hafnium vanadium silicide HfV₃Si₈ (Amm2, no. 38) / DFT-PBEsol / enthalpy of formation -0.42 eV atom⁻¹
SnSi2Ge3 (I-4m2) / DFT-r2SCAN (remark: doubtful: it includes the strain energy of another functional's geometry) / enthalpy of formation 0.07 eV atom⁻¹
barium strontium oxide BaSr₂O₃ (P3̄m1, no. 164), P3m1-ordered, unlike-pair fraction 17% / DFT-PBEsol / enthalpy of formation -2.75 eV atom⁻¹
intermetallic Fe₂CoNi (P3m1, no. 156) / LAK (remark: doubtful: it includes the strain energy of another functional's geometry) / enthalpy of formation 0.07 eV atom⁻¹
intermetallic Mn₄Zn₃Pd (Im3̄m, no. 229) / AM05 (remark: doubtful: it includes the strain energy of another functional's geometry) / enthalpy of formation 0.09 eV atom⁻¹
platinum cobalt nickel silicide PtCoNi₂Si₈ (P4mm, no. 99) / DFT-PBE / enthalpy of formation -0.41 eV atom⁻¹
intermetallic CoFePt₃Ni₃ (P4̄m2, no. 115) / RPBE (remark: doubtful: it includes the strain energy of another functional's geometry) / enthalpy of formation -0.13 eV atom⁻¹
BePbSSe (P6̄m2, no. 187) / PET-OMAD-S (machine-learned potential) (remark: doubtful: it includes the strain energy of another functional's geometry) / enthalpy of formation -0.42 eV atom⁻¹
tantalum titanium carbide Ta₃TiC₄ (Cmmm, no. 65) / MACE-MPA-0 (machine-learned potential) / enthalpy of formation -0.75 eV atom⁻¹
Ti2Ni2In (P42/mnm) / DFT-PBE / enthalpy of formation -0.41 eV atom⁻¹
sodium gold selenide NaAuSe (P6₃/mmc, no. 194) / DFT-r2SCAN / enthalpy of formation -0.64 eV atom⁻¹
ordered Hf₀.₅Zr₀.₅N (C2/m, no. 12) / vdW-DF-cx / enthalpy of formation -2.15 eV atom⁻¹
scandium indium gallium oxide ScInGa₂O₆ (R3, no. 146) / DFT-PBE / enthalpy of formation -2.14 eV atom⁻¹
SnGe3 (P-4m2) / DFT (LDA) / enthalpy of formation 0.04 eV atom⁻¹
cesium mercury selenide CsHgSe (Cmcm, no. 63) / DFT-PBEsol / enthalpy of formation -0.43 eV atom⁻¹
titanium platinum silicide TiPtSi₂ (Pmmm, no. 47) / DFT-PBEsol / enthalpy of formation -0.66 eV atom⁻¹
diplatinum silicide (P6₃/mmc, no. 194) / DFT-PBEsol (remark: doubtful: it relaxed to a cell whose proportions differ from the given one's by over 8%) / enthalpy of formation -0.48 eV atom⁻¹; vs experiment: Pt2Si (I4/mmm): formation enthalpy -213 kJ/mol (298 K)
niobium molybdenum oxide NbMoO₅ (I4mm, no. 107) / DFT-r2SCAN (remark: doubtful: it includes the strain energy of another functional's geometry) / enthalpy of formation -2.25 eV atom⁻¹
indium aluminum phosphide In₂AlP₃ (P3̄m1, no. 164) / DFT-PBEsol / enthalpy of formation -0.11 eV atom⁻¹
Ga₂S₂Te (I4₁md, no. 109) / DFT-r2SCAN / enthalpy of formation -0.70 eV atom⁻¹
Sc₂PbB₂S₇ (R32, no. 155) / DFT-r2SCAN / enthalpy of formation -1.01 eV atom⁻¹
ruthenium palladium titanium silicide RuPdTiSi₆ (P3m1, no. 156) / MACE-MPA-0 (machine-learned potential) / enthalpy of formation -0.26 eV atom⁻¹
Ti3WGe8 (Amm2) / DFT-PBE (remark: doubtful: it includes the strain energy of another functional's geometry) / enthalpy of formation -0.09 eV atom⁻¹
copper zinc lead oxide CuZnPb₂O₆ (R3, no. 146) / DFT-PBE / enthalpy of formation -0.84 eV atom⁻¹
yttrium niobate (P2₁, no. 4) / DFT-PBEsol / enthalpy of formation -3.17 eV atom⁻¹
Bi2O3 (P42/mcm) / MACE-MPA-0 (machine-learned potential) / enthalpy of formation -1.26 eV atom⁻¹; vs experiment: Bi2O3 (monoclinic, P21/c): formation enthalpy -574 kJ/mol (298 K)
aluminium tantalate (P4̄m2, no. 115) / DFT-PBE / enthalpy of formation -2.67 eV atom⁻¹
calcium cadmium zinc oxide CaCd₂ZnO₄ (P3m1, no. 156) / DFT-PBEsol / enthalpy of formation -1.55 eV atom⁻¹
Na₂KBN₂ (I4/mmm, no. 139) / PET-OMAD-S (machine-learned potential) / enthalpy of formation -0.55 eV atom⁻¹
ordered W₀.₇₅Mo₀.₂₅O₃ (P4mm, no. 99) / DFT-PBE / enthalpy of formation -2.13 eV atom⁻¹
Ti₃Se₄Te₂ (P3̄m1, no. 164) / rev-vdW-DF2 / enthalpy of formation -1.01 eV atom⁻¹
CoNiSi (P3m1) / vdW-DF (remark: doubtful: it includes the strain energy of another functional's geometry) / enthalpy of formation -0.24 eV atom⁻¹